Relaxed structures from a DFT study of As on Se's site at the Se core of the 30° Shockley partial in ZnSe (F-43m)

They can include metastable forms and reference structures, such as a clean host or a free molecule. Learned potentials proposed many of the starting structures, and made any amorphous part.

The defect in the dipole's cell (AsSe287Zn288, charge +1), relaxed in r2SCAN:
576
Lattice="21.4935 -19.6491 0.9503 20.2659 19.6491 -1.1305 0 0 16.0278" pbc="T T T"
Se 11.011 9.386 -0.538
Zn 27.231 10.239 -0.519
Se 27.218 12.661 -0.485
Se 15.69 6.115 -0.379
Zn 24.952 6.961 -0.408
Se 17.988 9.384 -0.373
Se 24.932 9.396 -0.422
Zn 13.335 10.186 -0.437
Zn 20.303 10.207 -0.37
Se 13.361 12.661 -0.432
Zn 15.693 13.463 -0.357
Zn 22.634 13.499 -0.38
Zn 22.718 3.679 -0.267
Se 22.659 6.123 -0.347
Zn 18.003 6.928 -0.343
Se 20.316 12.661 -0.343
Se 22.673 15.948 -0.278
Zn 18.088 16.758 -0.259
Se 25.242 -0.428 -0.072
Zn 13.703 0.406 -0.068
Zn 20.596 0.403 -0.093
Zn 27.487 0.46 -0.094
Se 16.144 -3.693 0.126
Zn 25.423 -2.885 0.119
Se 30.207 -3.627 0.232
Zn 11.494 -2.88 0.246
Se 13.909 -6.968 0.318
Zn 30.188 -6.13 0.324
Zn 9.255 -6.172 0.519
Se 9.198 -3.741 0.547
Zn 32.56 -2.917 0.577
Se 37.243 -3.72 0.668
Zn 4.756 -2.874 0.724
Se 39.701 -0.428 0.821
Se 4.829 -0.396 0.921
Se 32.774 -0.421 0.862
Zn 37.421 0.414 0.865
Zn 9.398 0.335 1.001
Zn 2.558 0.437 0.989
Se 37.586 2.863 1.062
Zn 5.12 3.687 1.21
Zn 33.084 3.791 1.204
Se 33.067 6.207 1.269
Zn 30.744 0.664 1.405
Se 9.815 2.782 1.364
Zn 7.518 6.909 1.401
Se 30.755 3.028 1.453
Se 12.166 6.054 1.533
Zn 28.41 7.019 1.461
Se 28.405 9.441 1.472
Zn 26.081 13.5 1.532
Zn 12.177 3.556 1.58
Se 26.129 6.15 1.592
Zn 14.483 6.89 1.612
Se 14.494 9.364 1.574
Se 21.464 9.39 1.631
Zn 16.815 10.183 1.627
Zn 23.771 10.223 1.585
Se 16.841 12.648 1.647
Se 23.771 12.665 1.618
Se 16.948 2.848 1.72
Se 23.894 2.851 1.745
Zn 19.248 3.667 1.745
Zn 26.157 3.717 1.664
Se 19.183 6.119 1.666
Zn 21.487 6.942 1.655
Zn 19.164 13.473 1.664
Se 19.21 15.932 1.743
Zn 21.535 16.773 1.724
Se 14.858 -0.429 1.944
Se 21.774 -0.423 1.926
Se 28.707 -0.412 1.934
Zn 17.137 0.4 1.903
Zn 24.056 0.409 1.913
Se 24.257 -16.759 2.12
Zn 19.645 -15.945 2.139
Se 19.618 -3.684 2.082
Se 26.638 -3.676 2.144
Zn 14.944 -2.875 2.11
Zn 21.921 -2.874 2.076
Se 19.704 -13.494 2.209
Se 26.663 -13.498 2.232
Zn 22.027 -12.671 2.192
Se 22.042 -10.214 2.208
Zn 17.413 -9.392 2.243
Zn 24.364 -9.407 2.226
Se 17.378 -6.949 2.216
Se 24.354 -6.944 2.187
Zn 26.675 -6.15 2.234
Zn 19.685 -6.135 2.17
Zn 28.962 -2.898 2.191
Zn 15.123 -12.645 2.291
Se 29.021 -10.255 2.317
Se 15.102 -10.212 2.321
Se 31.357 -6.95 2.348
Zn 12.732 -6.146 2.318
Se 12.658 -3.717 2.25
Zn 31.34 -9.438 2.401
Zn 10.45 -9.395 2.471
Se 10.429 -6.966 2.507
Zn 33.694 -6.181 2.516
Se 33.741 -3.699 2.584
Zn 8.105 -2.876 2.6
Zn 36.097 -2.904 2.675
Se 5.807 -3.714 2.765
Zn 40.865 0.42 2.836
Se 8.229 -0.497 2.885
Se 36.243 -0.436 2.856
Zn 6.008 0.402 2.935
Zn 33.998 0.46 2.887
Se 1.387 -0.413 2.974
Zn 36.48 3.715 3.078
Se 6.273 2.854 3.217
Se 34.154 2.886 3.186
Zn 31.909 7.021 3.288
Zn 8.668 3.528 3.389
Se 8.675 6.044 3.408
Se 29.591 6.226 3.45
Zn 29.554 3.819 3.473
Zn 10.992 6.888 3.515
Se 11.006 9.374 3.467
Zn 27.235 10.247 3.486
Se 27.229 12.677 3.524
Se 13.425 2.811 3.624
Se 15.686 6.106 3.625
Zn 24.954 6.969 3.599
Se 17.988 9.381 3.633
Se 24.935 9.407 3.582
Zn 13.33 10.181 3.568
Zn 20.302 10.206 3.636
Se 13.358 12.656 3.575
Zn 22.631 13.493 3.63
Se 27.333 2.884 3.672
Zn 15.729 3.644 3.698
Zn 22.721 3.682 3.74
Se 22.662 6.127 3.661
Zn 18 6.923 3.661
Se 20.315 12.66 3.663
Zn 15.689 13.46 3.65
Se 22.662 15.944 3.718
Se 20.433 2.85 3.761
Zn 18.078 16.759 3.754
Se 11.405 -0.515 3.893
Se 18.31 -0.42 3.922
Se 25.242 -0.428 3.934
Zn 13.632 0.35 3.929
Zn 20.598 0.404 3.914
Zn 27.487 0.46 3.912
Se 20.773 -16.775 4.136
Zn 23.105 -15.942 4.124
Se 16.132 -3.687 4.12
Se 23.113 -3.684 4.093
Zn 18.43 -2.868 4.071
Zn 25.424 -2.886 4.125
Se 23.173 -13.485 4.195
Zn 18.566 -12.666 4.221
Zn 25.504 -12.677 4.227
Se 18.566 -10.217 4.242
Se 25.529 -10.212 4.236
Zn 20.882 -9.401 4.212
Se 20.858 -6.947 4.178
Zn 16.204 -6.13 4.217
Zn 23.172 -6.143 4.182
Se 30.208 -3.625 4.239
Se 16.247 -13.492 4.283
Zn 13.938 -9.395 4.331
Zn 27.859 -9.418 4.301
Se 13.904 -6.961 4.314
Se 27.865 -6.939 4.253
Zn 30.189 -6.128 4.332
Zn 11.539 -2.867 4.306
Se 11.623 -10.203 4.456
Zn 9.273 -6.157 4.537
Se 9.255 -3.737 4.586
Zn 32.562 -2.917 4.586
Se 37.236 -3.722 4.678
Zn 4.712 -2.861 4.782
Se 39.701 -0.428 4.831
Se 4.814 -0.406 4.923
Se 32.775 -0.421 4.87
Zn 37.421 0.414 4.874
Zn 2.541 0.433 4.987
Se 37.586 2.863 5.07
Zn 5.107 3.691 5.204
Zn 33.084 3.792 5.211
Se 33.066 6.208 5.275
Zn 30.744 0.663 5.412
Se 9.904 2.784 5.446
Zn 7.511 6.923 5.375
Se 30.756 3.028 5.46
Se 12.187 6.101 5.539
Zn 28.41 7.021 5.466
Se 28.407 9.444 5.475
Zn 26.089 13.502 5.544
Zn 12.212 3.629 5.585
Se 26.13 6.153 5.598
Zn 14.506 6.912 5.616
Se 14.503 9.38 5.581
Se 21.467 9.394 5.638
Zn 16.823 10.192 5.633
Zn 23.775 10.226 5.593
Se 23.778 12.671 5.625
Se 16.945 2.851 5.723
Zn 19.246 3.669 5.749
Zn 26.158 3.719 5.67
Se 19.183 6.121 5.672
Zn 21.488 6.945 5.662
Se 16.845 12.654 5.654
Zn 19.168 13.476 5.672
Zn 21.539 16.777 5.734
Zn 10.297 0.324 5.811
Se 23.895 2.853 5.752
Se 19.216 15.934 5.75
Se 14.855 -0.427 5.946
Se 21.776 -0.422 5.932
Se 28.707 -0.412 5.941
Zn 17.133 0.405 5.908
Zn 24.057 0.41 5.919
Se 24.25 -16.763 6.124
Zn 19.645 -15.944 6.148
Se 19.615 -3.683 6.084
Zn 14.977 -2.868 6.131
Zn 21.919 -2.873 6.08
Se 19.704 -13.493 6.218
Se 26.658 -13.495 6.231
Zn 22.027 -12.671 6.202
Se 22.042 -10.214 6.217
Zn 17.412 -9.391 6.248
Zn 24.364 -9.408 6.236
Se 17.376 -6.947 6.219
Se 24.353 -6.944 6.195
Zn 26.674 -6.152 6.244
Zn 19.684 -6.133 6.176
Se 26.638 -3.677 6.151
Zn 28.961 -2.898 6.198
Zn 15.122 -12.642 6.297
Se 15.099 -10.209 6.325
Se 29.019 -10.247 6.314
Zn 12.747 -6.162 6.335
Se 12.707 -3.734 6.275
Zn 31.342 -9.441 6.406
Se 31.357 -6.952 6.355
Zn 10.457 -9.405 6.478
Se 10.444 -6.98 6.513
Zn 33.694 -6.181 6.524
Se 33.742 -3.7 6.593
Zn 8.153 -2.868 6.625
Zn 36.098 -2.905 6.688
Se 5.844 -3.707 6.755
Zn 40.866 0.419 6.846
Se 8.21 -0.44 6.856
Se 36.243 -0.437 6.865
Zn 5.977 0.46 6.917
Zn 33.998 0.46 6.895
Se 1.392 -0.413 6.986
Zn 36.479 3.716 7.085
Se 6.28 2.893 7.209
Se 34.154 2.887 7.193
Zn 31.91 7.02 7.297
Zn 8.669 3.651 7.369
Se 8.667 6.119 7.4
Zn 29.555 3.819 7.479
Se 29.592 6.225 7.454
Zn 11.004 6.901 7.528
Se 11.011 9.385 7.477
Zn 27.239 10.247 7.492
Se 27.238 12.677 7.53
Se 13.447 2.841 7.629
Se 15.692 6.119 7.635
Zn 24.955 6.97 7.605
Se 17.991 9.388 7.64
Se 24.937 9.408 7.589
Zn 13.336 10.187 7.578
Zn 20.306 10.209 7.644
Se 13.363 12.661 7.583
Zn 22.638 13.493 7.641
Se 27.333 2.884 7.678
Zn 15.754 3.662 7.711
Zn 22.721 3.684 7.746
Se 22.663 6.129 7.667
Zn 18.006 6.931 7.67
Se 20.32 12.664 7.67
Zn 15.694 13.463 7.659
Se 22.68 15.946 7.722
Se 20.433 2.853 7.766
Zn 18.094 16.758 7.769
Se 18.313 -0.418 7.926
Se 25.241 -0.427 7.941
Zn 13.709 0.41 7.948
Zn 20.599 0.407 7.92
Zn 27.487 0.46 7.919
Se 11.465 -0.464 7.954
Se 20.775 -16.776 8.144
Zn 23.109 -15.945 8.134
Se 16.153 -3.69 8.136
Se 23.111 -3.683 8.099
Zn 18.444 -2.866 8.082
Zn 25.422 -2.885 8.131
Se 23.177 -13.488 8.203
Zn 18.565 -12.664 8.228
Zn 25.51 -12.684 8.237
Se 18.564 -10.216 8.248
Se 25.531 -10.217 8.244
Zn 20.88 -9.4 8.219
Se 20.856 -6.946 8.184
Zn 16.211 -6.133 8.226
Zn 23.169 -6.141 8.189
Se 30.206 -3.627 8.246
Se 16.246 -13.491 8.289
Zn 13.94 -9.399 8.341
Zn 27.863 -9.429 8.312
Se 13.913 -6.967 8.331
Se 27.866 -6.946 8.261
Zn 30.188 -6.13 8.338
Zn 11.55 -2.878 8.277
Se 11.625 -10.205 8.468
Zn 9.29 -6.174 8.539
Se 9.284 -3.75 8.585
Zn 32.56 -2.917 8.593
Se 37.247 -3.72 8.688
Zn 4.729 -2.852 8.766
Se 39.702 -0.429 8.84
Se 4.837 -0.402 8.921
Se 32.774 -0.421 8.876
Zn 37.422 0.414 8.882
Zn 9.404 0.331 9.002
Zn 2.558 0.429 8.999
Se 37.586 2.863 9.076
Zn 5.122 3.685 9.22
Zn 33.083 3.792 9.218
Se 33.066 6.207 9.283
Zn 30.743 0.664 9.419
Se 9.818 2.78 9.374
Zn 7.518 6.909 9.414
Se 30.755 3.029 9.467
Se 12.168 6.056 9.546
Zn 28.412 7.018 9.471
Se 28.41 9.439 9.479
Zn 12.18 3.557 9.591
Se 26.13 6.151 9.603
Zn 14.485 6.893 9.625
Se 14.497 9.367 9.588
Se 21.468 9.393 9.645
Zn 16.819 10.186 9.641
Zn 23.775 10.223 9.603
Se 23.778 12.666 9.634
Zn 26.095 13.482 9.561
Se 16.952 2.852 9.733
Zn 26.158 3.718 9.676
Se 19.186 6.122 9.679
Zn 21.49 6.945 9.67
Se 16.849 12.652 9.661
Zn 19.173 13.475 9.681
Se 23.895 2.852 9.758
Zn 19.252 3.671 9.758
Se 19.243 15.934 9.764
Zn 21.577 16.77 9.755
Se 21.775 -0.422 9.94
Se 28.707 -0.412 9.947
Zn 17.145 0.406 9.918
Zn 24.057 0.41 9.927
Se 14.87 -0.426 9.957
Se 24.26 -16.767 10.132
Se 19.62 -3.682 10.097
Zn 14.977 -2.873 10.133
Zn 21.922 -2.873 10.09
Zn 19.645 -15.945 10.155
Se 19.703 -13.494 10.224
Se 26.663 -13.5 10.245
Zn 22.026 -12.671 10.207
Se 22.041 -10.214 10.222
Zn 24.363 -9.407 10.24
Se 17.378 -6.947 10.23
Se 24.353 -6.944 10.201
Zn 26.673 -6.15 10.248
Zn 19.685 -6.133 10.185
Se 26.637 -3.676 10.157
Zn 28.96 -2.898 10.205
Zn 15.122 -12.643 10.306
Se 29.021 -10.255 10.33
Se 15.101 -10.211 10.336
Zn 17.412 -9.391 10.257
Zn 12.743 -6.145 10.338
Se 12.704 -3.717 10.277
Zn 31.34 -9.438 10.415
Se 31.357 -6.95 10.362
Zn 10.457 -9.398 10.487
Se 10.443 -6.973 10.53
Zn 33.694 -6.18 10.531
Se 33.742 -3.699 10.599
Zn 8.154 -2.878 10.598
Se 5.852 -3.726 10.735
Zn 36.097 -2.904 10.692
Se 8.243 -0.5 10.895
Se 36.242 -0.436 10.871
Zn 6.029 0.4 10.944
Zn 40.87 0.416 10.853
Zn 33.997 0.46 10.902
Se 1.398 -0.418 10.992
Zn 36.48 3.715 11.092
Se 6.278 2.853 11.226
Se 34.154 2.887 11.201
Zn 31.908 7.02 11.304
Zn 8.672 3.531 11.397
Se 8.677 6.045 11.42
Zn 29.554 3.82 11.486
Se 29.59 6.226 11.463
Zn 10.993 6.889 11.528
Se 11.008 9.375 11.48
Zn 27.239 10.239 11.495
Se 27.23 12.658 11.545
Se 13.428 2.813 11.636
Se 15.688 6.109 11.638
Zn 24.954 6.965 11.612
Se 17.991 9.385 11.646
Se 24.936 9.4 11.596
Zn 13.332 10.182 11.582
Se 13.361 12.658 11.588
Se 27.333 2.883 11.685
Zn 15.732 3.647 11.71
Se 22.661 6.125 11.675
Zn 18.002 6.926 11.675
Zn 20.307 10.209 11.652
Se 20.327 12.665 11.678
Zn 15.693 13.462 11.664
Zn 22.649 13.491 11.66
Se 22.74 15.947 11.748
Se 20.433 2.85 11.775
Zn 22.721 3.681 11.754
Zn 18.09 16.758 11.768
Se 11.413 -0.511 11.907
Se 18.313 -0.419 11.938
Se 25.241 -0.428 11.948
Zn 13.641 0.353 11.937
Zn 20.599 0.404 11.929
Zn 27.487 0.46 11.926
Se 20.778 -16.779 12.149
Zn 23.11 -15.946 12.137
Se 16.146 -3.687 12.148
Se 23.113 -3.684 12.108
Zn 18.439 -2.868 12.092
Zn 25.424 -2.886 12.14
Se 23.174 -13.489 12.207
Zn 18.566 -12.665 12.235
Zn 25.505 -12.679 12.24
Se 25.529 -10.213 12.249
Zn 20.881 -9.401 12.226
Se 20.858 -6.947 12.192
Zn 16.208 -6.131 12.235
Zn 23.171 -6.143 12.196
Se 16.247 -13.492 12.297
Se 18.566 -10.217 12.256
Zn 13.938 -9.395 12.348
Zn 27.859 -9.418 12.315
Se 13.909 -6.962 12.336
Se 27.864 -6.939 12.266
Zn 30.189 -6.128 12.346
Se 30.206 -3.626 12.253
Zn 11.562 -2.863 12.31
Se 11.624 -10.205 12.476
Zn 9.263 -6.162 12.552
Se 9.281 -3.74 12.592
Zn 32.56 -2.916 12.599
Se 37.245 -3.721 12.69
Zn 4.824 -2.839 12.771
Se 39.703 -0.428 12.845
Se 4.83 -0.39 12.933
Se 32.773 -0.42 12.883
Zn 37.423 0.414 12.888
Zn 2.545 0.43 13.009
Se 37.588 2.863 13.083
Zn 5.113 3.689 13.216
Zn 33.083 3.792 13.225
Se 33.065 6.208 13.291
Zn 30.742 0.665 13.426
Zn 7.512 6.923 13.388
Se 9.907 2.797 13.457
Se 30.754 3.029 13.474
Zn 28.41 7.018 13.481
Se 28.404 9.439 13.491
Zn 12.216 3.634 13.597
Se 12.189 6.105 13.553
Se 26.129 6.149 13.612
Zn 14.508 6.914 13.63
Se 14.504 9.382 13.594
Zn 16.825 10.193 13.647
Zn 23.768 10.21 13.609
Se 23.774 12.644 13.646
Zn 26.069 13.556 13.555
Se 16.942 2.848 13.737
Zn 26.158 3.717 13.684
Se 19.178 6.116 13.686
Zn 21.483 6.937 13.676
Se 21.46 9.384 13.653
Se 16.849 12.656 13.667
Zn 19.173 13.477 13.686
Zn 10.301 0.341 13.816
Se 23.894 2.851 13.766
Zn 19.243 3.665 13.763
Se 19.234 15.936 13.759
Zn 21.567 16.77 13.751
Se 21.776 -0.424 13.948
Zn 17.131 0.402 13.922
Zn 24.057 0.408 13.934
Se 14.851 -0.43 13.96
Se 28.706 -0.412 13.955
Se 24.255 -16.765 14.139
Se 19.619 -3.684 14.104
Zn 14.971 -2.871 14.149
Zn 21.921 -2.874 14.097
Zn 19.647 -15.946 14.161
Se 19.704 -13.495 14.231
Se 26.66 -13.496 14.244
Zn 22.027 -12.671 14.214
Se 22.042 -10.215 14.23
Zn 24.364 -9.408 14.249
Se 17.378 -6.949 14.236
Se 24.354 -6.945 14.209
Zn 19.685 -6.134 14.192
Se 26.638 -3.677 14.165
Zn 28.961 -2.898 14.212
Zn 15.121 -12.643 14.312
Se 15.1 -10.21 14.342
Se 29.019 -10.247 14.327
Zn 17.412 -9.392 14.264
Zn 26.675 -6.152 14.258
Se 12.697 -3.734 14.297
Zn 31.343 -9.441 14.419
Se 31.357 -6.952 14.368
Zn 12.739 -6.163 14.35
Zn 10.451 -9.402 14.495
Se 10.435 -6.977 14.533
Zn 33.694 -6.181 14.537
Se 33.742 -3.7 14.604
Zn 8.097 -2.826 14.557
Zn 36.097 -2.905 14.696
As 5.843 -3.719 14.802
Se 8.22 -0.417 14.863
Se 36.242 -0.437 14.876
Zn 40.871 0.418 14.859
Zn 33.997 0.46 14.908
Se 1.397 -0.414 15.001
Zn 5.972 0.463 14.958
Zn 36.48 3.715 15.098
Se 6.28 2.899 15.227
Se 34.154 2.886 15.207
Zn 31.908 7.021 15.312
Zn 8.668 3.653 15.384
Se 8.668 6.122 15.415
Zn 29.554 3.819 15.494
Se 29.59 6.226 15.471
Zn 11.004 6.902 15.543
Se 13.442 2.837 15.644
Se 27.333 2.883 15.693
Zn 15.75 3.657 15.725
Se 20.43 2.849 15.78
Se 18.308 -0.421 15.941
Se 11.449 -0.464 15.968
Zn 23.11 -15.943 16.148
Se 23.113 -3.684 16.115
Zn 18.438 -2.868 16.098
Se 20.778 -16.777 16.157
Se 23.177 -13.487 16.215
Zn 18.565 -12.666 16.241
Zn 20.881 -9.401 16.233
Se 20.858 -6.947 16.199
Zn 16.208 -6.136 16.241
Zn 23.171 -6.142 16.203
Se 16.247 -13.492 16.303
Zn 25.512 -12.684 16.25
Se 18.566 -10.217 16.262
Se 25.531 -10.217 16.258
Zn 27.863 -9.43 16.326
Se 27.866 -6.947 16.275
Zn 13.938 -9.4 16.356
Se 11.622 -10.204 16.483
